DFT results

With DFT-r2SCAN, we obtain for monoclinic Cu2AgAu2Al2 in C2/m, No. 12 (remark: metallic, and in good metals electrons carry most of the heat) a bulk over shear modulus of 3.62, a longitudinal sound speed of 4.04 km/s, a transverse sound speed of 1.82 km/s, a mean sound speed of 2.05 km/s, a Debye temperature of 248 K and a minimum lattice thermal conductivity of 0.71 W/(m K).
With DFT-r2SCAN, we obtain for orthorhombic Dy2Tl in Pmmn, No. 59 (remark: metallic, and in good metals electrons carry most of the heat) a bulk over shear modulus of 2.12, a longitudinal sound speed of 3.03 km/s, a transverse sound speed of 1.63 km/s, a mean sound speed of 1.82 km/s, a Debye temperature of 179 K and a minimum lattice thermal conductivity of 0.38 W/(m K).
With DFT-r2SCAN, we obtain for monoclinic Sc2(SeO4)3 in P21/c, No. 14 a bulk over shear modulus of 1.24, a longitudinal sound speed of 4.64 km/s, a transverse sound speed of 2.89 km/s, a mean sound speed of 3.18 km/s, a Debye temperature of 384 K and a minimum lattice thermal conductivity of 0.95 W/(m K).
Calculations on cubic ZrCoPtIn in F-43m, No. 216 with DFT-r2SCAN (remark: metallic, and in good metals electrons carry most of the heat) yield a bulk over shear modulus of 2.54, a longitudinal sound speed of 4.68 km/s, a transverse sound speed of 2.37 km/s, a mean sound speed of 2.66 km/s, a Debye temperature of 308 K and a minimum lattice thermal conductivity of 0.79 W/(m K).
With DFT-r2SCAN, we obtain for trigonal Fe2Co3Ge in P-3m1, No. 164 (remark: metallic, and in good metals electrons carry most of the heat) a bulk over shear modulus of 1.90, a longitudinal sound speed of 6.37 km/s, a transverse sound speed of 3.54 km/s, a mean sound speed of 3.95 km/s, a Debye temperature of 519 K and a minimum lattice thermal conductivity of 1.5 W/(m K).
With DFT-r2SCAN, we obtain for SrCuZn3 in Cmcm (remark: metallic, and in good metals electrons carry most of the heat) a bulk over shear modulus of 3.16, a longitudinal sound speed of 3.76 km/s, a transverse sound speed of 1.78 km/s, a mean sound speed of 2.00 km/s, a Debye temperature of 221 K and a minimum lattice thermal conductivity of 0.56 W/(m K).
With DFT-r2SCAN, we obtain for cubic Fr2NaTlF6 in Fm-3m, No. 225 a bulk over shear modulus of 1.96, a longitudinal sound speed of 3.03 km/s, a transverse sound speed of 1.67 km/s, a mean sound speed of 1.86 km/s, a Debye temperature of 208 K and a minimum lattice thermal conductivity of 0.50 W/(m K).
Calculations on tetragonal CePaN2Te in I4mm, No. 107 with DFT-r2SCAN yield a bulk over shear modulus of 2.38, a longitudinal sound speed of 3.90 km/s, a transverse sound speed of 2.02 km/s, a mean sound speed of 2.27 km/s, a Debye temperature of 246 K and a minimum lattice thermal conductivity of 0.59 W/(m K).
With r²SCAN+rVV10, we obtain for tetragonal Ba8P5Se in I-4, No. 82 (remark: metallic, and in good metals electrons carry most of the heat) a bulk over shear modulus of 1.99, a longitudinal sound speed of 3.59 km/s, a transverse sound speed of 1.97 km/s, a mean sound speed of 2.19 km/s, a Debye temperature of 203 K and a minimum lattice thermal conductivity of 0.41 W/(m K).
Calculations on tetragonal Nb5Mo4Al in P4/mmm, No. 123 with DFT-r2SCAN (remark: metallic, and in good metals electrons carry most of the heat) yield a bulk over shear modulus of 2.69, a longitudinal sound speed of 5.94 km/s, a transverse sound speed of 2.96 km/s, a mean sound speed of 3.32 km/s, a Debye temperature of 387 K and a minimum lattice thermal conductivity of 1.0 W/(m K).
Calculations on rhombohedral Ba2AgO2F in R-3m, No. 166 with DFT-r2SCAN yield a bulk over shear modulus of 3.85, a longitudinal sound speed of 3.56 km/s, a transverse sound speed of 1.57 km/s, a mean sound speed of 1.77 km/s, a Debye temperature of 186 K and a minimum lattice thermal conductivity of 0.47 W/(m K).
Calculations on monoclinic La6C2NF3 in C2/m, No. 12 with DFT-r2SCAN (remark: metallic, and in good metals electrons carry most of the heat) yield a bulk over shear modulus of 1.89, a longitudinal sound speed of 4.60 km/s, a transverse sound speed of 2.56 km/s, a mean sound speed of 2.85 km/s, a Debye temperature of 317 K and a minimum lattice thermal conductivity of 0.76 W/(m K).
With DFT-r2SCAN, we obtain for Na2Cu(SO4)2·2H2O in P21/c a bulk over shear modulus of 1.79, a longitudinal sound speed of 5.21 km/s, a transverse sound speed of 2.95 km/s, a mean sound speed of 3.28 km/s, a Debye temperature of 453 K and a minimum lattice thermal conductivity of 1.3 W/(m K).
Calculations on Pt3Cu3In2 in Pmmm with DFT-r2SCAN (remark: metallic, and in good metals electrons carry most of the heat) yield a bulk over shear modulus of 2.81, a longitudinal sound speed of 4.29 km/s, a transverse sound speed of 2.11 km/s, a mean sound speed of 2.37 km/s, a Debye temperature of 285 K and a minimum lattice thermal conductivity of 0.78 W/(m K).
With DFT-r2SCAN, we obtain for E-phase Mg3Cr2Al18 (remark: metallic, and in good metals electrons carry most of the heat) a bulk over shear modulus of 1.49, a longitudinal sound speed of 7.53 km/s, a transverse sound speed of 4.48 km/s, a mean sound speed of 4.96 km/s, a Debye temperature of 583 K and a minimum lattice thermal conductivity of 1.4 W/(m K).
Calculations on hexagonal Ba3Sr2Al5Sn in P-6m2, No. 187 with DFT-r2SCAN (remark: metallic, and in good metals electrons carry most of the heat) yield a bulk over shear modulus of 1.71, a longitudinal sound speed of 3.88 km/s, a transverse sound speed of 2.22 km/s, a mean sound speed of 2.47 km/s, a Debye temperature of 234 K and a minimum lattice thermal conductivity of 0.47 W/(m K).